DFT results

Crystal  Case  Method  Remark  ΔH_298 with respect to the isolated reactants [kJ mol⁻¹]
reactant complex of the gas-phase ligand exchange NiCp2 + AlH3 → NiHCp + AlH2Cp  total spin 1  PW6B95-D3(BJ)//ωB97X-D3(BJ)  not checked against measurements  -23.2
intermediate complex in the ligand exchange HfI4 + Al(CH3)2Cl → HfClI3 + Al(CH3)2I in the gas phase  in the singlet state, with the new bonds and those yet to be cleaved  PW6B95-D3(BJ)//ωB97X-D3(BJ)  not checked against measurements  -79.7
RhI(PF3)2···AlClI2 product complex formed by gas-phase ligand exchange between RhCl(PF3)2 and AlI3  multiplicity: singlet  ωB97M-V//ωB97X-D3(BJ)  not checked against measurements  -220.6
product complex of the gas-phase reaction Si(CH3)2(N(CH3)2)2 + SiH(OSiH3)3 → SiH(CH3)2(N(CH3)2) + Si(OSiH3)3(N(CH3)2)  singlet; second reactant: a molecular model of a hydride; surface modeled: silica  r2SCAN-D4//ωB97X-D3(BJ)  not checked against measurements  -33.2
prereaction complex for the ligand exchange RhF6(g) + AlH3(g) → RhHF5(g) + AlH2F(g)  quartet PES  r2SCAN-D4//ωB97X-D3(BJ)  not checked against measurements  -341.8
the reactant complex of the gas-phase abstraction YCl3 + SiH3 → YCl2 + SiH3Cl  doublet  PW6B95-D3(BJ)//ωB97X-D3(BJ)  not checked against measurements  -43.4
pre-reactive complex for the protonolysis reaction Al(CH3)2Cl + HCOOH → Al(HCOO)(CH3)Cl + CH4 in the gas phase  multiplicity: singlet  PW6B95-D3(BJ)//ωB97X-D3(BJ)  not checked against measurements  -109.5
intermediate complex in the ligand exchange NbF5 + AlCl3 → NbClF4 + AlCl2F in the gas phase  in the singlet state, with the new bonds and those yet to be cleaved  ωB97M-V//ωB97X-D3(BJ)  not checked against measurements  -119.8